DFT results

[DFT-r2SCAN] Na2AgTlF6 (R3, #146), -3% biaxial (11-20) strain at constant perpendicular cell length: elastic strain energy = 9.708 meV/atom, direction-averaged in-plane stress σip (positive for tension) = -3.178 GPa
[PET-OMAD-S (machine-learned potential)] Lu2C2N4O (C2/c), -1.5% biaxial strain in the (001) plane: elastic strain energy = 2.803 meV/atom, direction-averaged in-plane stress σip (positive for tension) = -2.744 GPa
[DFT-PBEsol] Ba2UP2O10 (C2/m), +0.75% biaxial strain in the (100) plane: elastic strain energy = 0.446 meV/atom, direction-averaged in-plane stress σip (positive for tension) = 0.604 GPa
[PET-OMat-S (machine-learned potential)] CrIr7 (Fm-3m, #225), (111) in-plane biaxial strain of -1.5%: elastic strain energy = 15.57 meV/atom, direction-averaged in-plane stress σip (positive for tension) = -12.15 GPa
[PET-OMat-S (machine-learned potential)] Cu7Cd (Fm-3m, #225), +1.5% axial strain in the [001] direction: elastic strain energy = 0.550 meV/atom, uniaxial stress (+ tensile, − compressive) = 0.922 GPa
[rigid-ion Morse (force field)] Mg3MnO4 (Pmmm, #47), (010) in-plane biaxial strain of -0.8%: elastic strain energy = 1.263 meV/atom, direction-averaged in-plane stress σip (positive for tension) = -2.607 GPa
[GFN1-xTB (tight binding)] ZrIr7 (Fm-3m, #225), +1% axial strain in the [110] direction: elastic strain energy = 1.358 meV/atom, uniaxial stress (+ tensile, − compressive) = 2.357 GPa
[PET-MAD-S 1.6 (machine-learned potential)] ZrTa5B6 (C2/m, #12), +2% biaxial (001) strain at constant perpendicular cell length: elastic strain energy = 16.80 meV/atom, direction-averaged in-plane stress σip (positive for tension) = 10.34 GPa
[CHGNet 0.3.0+D3(BJ) (machine-learned potential)] AgGaP2Se6 (P-31c, #163), (0001) in-plane biaxial strain of -1%: elastic strain energy = 0.510 meV/atom, direction-averaged in-plane stress σip (positive for tension) = -0.389 GPa
[DFT-HSE06] PtAlIn (P4/nmm, #129), +2.25% axial strain in the [100] direction (remark: doubtful): elastic strain energy = 1.611 meV/atom
[DFT-PBEsol] ordered W0.6Mo0.4 (Fmmm, #69), +1.5% axial strain in the [001] direction (remark: doubtful): elastic strain energy = 3.889 meV/atom
[r²SCAN+rVV10] SnC6Si (Amm2), -2% uniaxial strain along [010] (remark: doubtful: the cells may differ in a second way, such as a distortion that only some of them made, so their differences needn't come from the stated change): elastic strain energy = 1.202 meV/atom, uniaxial stress (+ tensile, − compressive) = -0.391 GPa
[DFT-PBEsol] PtCu3 (P4/nmm, #129), (001) in-plane biaxial strain of +1.2% (remark: doubtful): elastic strain energy = 1.042 meV/atom
[DFT-PBEsol] In3Al2PSb4 (Cm, #8), applied [010]–[001] shear of +4.5%: elastic strain energy = 4.340 meV/atom, shear stress = 1.027 GPa
[PET-OMat-S (machine-learned potential)] Li3GaN2 (Ia-3, #206), (110) in-plane biaxial strain of -1%: elastic strain energy = 1.441 meV/atom, direction-averaged in-plane stress σip (positive for tension) = -2.498 GPa
[DFT-r2SCAN] zinc blende HgTe, (110) in-plane biaxial strain of -2%: elastic strain energy = 5.736 meV/atom, direction-averaged in-plane stress σip (positive for tension) = -1.305 GPa
[PET-OMat-S (machine-learned potential)] Ba2Ge2AsP3 (C2), +1.6% uniaxial strain along [001]: elastic strain energy = 1.502 meV/atom, uniaxial stress (+ tensile, − compressive) = 1.119 GPa
[DFT (LDA)] MgPbSSe (P-6m2, #187), (0001) in-plane biaxial strain of +1.6%: elastic strain energy = 3.589 meV/atom, direction-averaged in-plane stress σip (positive for tension) = 1.713 GPa
[PET-MAD-S 1.6 (machine-learned potential)] Ag4CuCl5 (R3m, #160), (0001) in-plane biaxial strain of +0.8%: elastic strain energy = 0.220 meV/atom, direction-averaged in-plane stress σip (positive for tension) = 0.188 GPa
[DFT-r2SCAN] L12 Pd3Sn, (001) in-plane biaxial strain of -2%: elastic strain energy = 9.209 meV/atom, direction-averaged in-plane stress σip (positive for tension) = -4.721 GPa
[rVV10] Na2H11PO8 (Pmn21, #31), +3% axial strain in the [100] direction: elastic strain energy = 1.120 meV/atom, uniaxial stress (+ tensile, − compressive) = 1.254 GPa
[Stillinger-Weber (force field)] Cd2Zn3STe4 (R3m, #160), applied [1-100]–[11-20] shear of +2.25%: elastic strain energy = 0.907 meV/atom, shear stress = 0.458 GPa
[SevenNet-0 (machine-learned potential)] Hf5ZrSn2Ge (Amm2, #38), +1.2% axial strain in the [010] direction: elastic strain energy = 0.543 meV/atom, uniaxial stress (+ tensile, − compressive) = 0.693 GPa
[PET-OMAD-S (machine-learned potential)] Nb5WC3N3 (P3m1), -2.25% biaxial strain in the (10-10) plane: elastic strain energy = 22.59 meV/atom, direction-averaged in-plane stress σip (positive for tension) = -15.75 GPa
[DFT-r2SCAN] KRb5Ag2Br4 (C2/m, #12), -0.75% axial strain in the [100] direction: elastic strain energy = 0.082 meV/atom, uniaxial stress (+ tensile, − compressive) = -0.082 GPa
[GFN1-xTB (tight binding)] ordered Sn0.5Si0.125Ge0.375 (R3m, #160), +1.5% [0001] uniaxial strain, lateral dimensions fixed: elastic strain energy = 1.765 meV/atom, uniaxial stress (+ tensile, − compressive) = 1.462 GPa
[CHGNet 0.3.0 (machine-learned potential)] Ba5SrTi4O14 (Amm2, #38), +1% axial strain in the [001] direction: elastic strain energy = 0.421 meV/atom, uniaxial stress (+ tensile, − compressive) = 1.011 GPa
[DFT-r2SCAN] SrCu2O4 (I41/a, #88), applied [110]–[001] shear of +3.6%: elastic strain energy = 2.365 meV/atom, shear stress = 1.726 GPa
[CHGNet 0.3.0+D3(BJ) (machine-learned potential)] hexagonal delafossite ScCuO2, applied [1-100]–[11-20] shear of +2.4%: elastic strain energy = 0.987 meV/atom, shear stress = 1.064 GPa
[PET-OMAD-S (machine-learned potential)] Hf5Te4 (I4/m, #87), applied [001]–[100] shear of +4.5%: elastic strain energy = 8.277 meV/atom, shear stress = 2.498 GPa
[PET-MAD-S 1.6 (machine-learned potential)] A15 V3Au, (111) in-plane biaxial strain of -0.75%: elastic strain energy = 0.885 meV/atom, direction-averaged in-plane stress σip (positive for tension) = -1.367 GPa
[GFN1-xTB (tight binding)] Ti3TaC2N2 (R-3m, #166), (10-10) in-plane biaxial strain of +0.75%: elastic strain energy = 1.493 meV/atom, direction-averaged in-plane stress σip (positive for tension) = 3.266 GPa